high-pressure clinoenstatite (MgSiO3), substitutional C on the O site (4-fold site), 1 in 24 | DFT-PBEsol | substitution energy E_sub: 9.26 eV
La-Pt-Ag compound LaPt4Ag (F-43m, #216), substitutional Cd on the Ag site, 1 in 4 | r2SCAN+D3(BJ)-ATM+SOC | substitution energy E_sub: -0.62 eV
IrSn2 (Fm-3m), Pt substituting for Ir, 1 in 8 | mBEEF (remark: doubtful: it includes the strain energy of another functional's geometry) | substitution energy E_sub: -0.84 eV
TiAl2 (Cmmm), Ag substituting for Al (site 1 of 3), 1 in 24 | DFT-r2SCAN | substitution energy E_sub: 0.70 eV
Sr2Pd5Au5 (Pmmm), Ba substituting for Sr (next to 6 Au and 12 Pd), 1 in 4 | SCAN+rVV10 (remark: doubtful: it includes the strain energy of another functional's geometry) | substitution energy E_sub: 0.00 eV
trirutile-type NiTa2O6, substitutional vanadium on the Ni site, 1 in 4 | optPBE-vdW (remark: doubtful: it includes the strain energy of another functional's geometry) | substitution energy E_sub: -2.81 eV
Ruddlesden–Popper Sr3Ti2O7, substitutional P on the Ti site, 1 in 8 | DFT-PBEsol (remark: doubtful: the cell isn't fully relaxed) | substitution energy E_sub: 4.48 eV
Ga2SSe2 (Imm2), As substituting for Se, 1 in 18 | DFT (LDA) (remark: doubtful: it includes the strain energy of another functional's geometry) | substitution energy E_sub: 1.57 eV
Ag-In-Sn compound Ag3In4Sn (P3m1, #156), substitutional Cd on the In site (next to 3 Ag and 9 In), 1 in 16 | DFT (LDA) (remark: doubtful: it includes the strain energy of another functional's geometry) | substitution energy E_sub: -0.04 eV
Ti-Ta-Sn compound Ti2TaSn (P42/mmc, #131), substitutional Mn on the Ti site, 1 in 16 | DFT-r2SCAN (remark: doubtful: the cells may be in different spin or electronic states, so their differences needn't come from the stated change) | substitution energy E_sub: 0.06 eV
Ti2CSi (P63/mmc, #194), substitutional Ga on the Si site, 1 in 8 | DFT-HSE06 (remark: doubtful: it includes the strain energy of another functional's geometry) | substitution energy E_sub: 0.08 eV
Pt2AuTe3 (platinum gold telluride) (P-3m1, #164), substitutional Se on the Te site, 1 in 18 | WC (remark: doubtful: it includes the strain energy of another functional's geometry) | substitution energy E_sub: -0.11 eV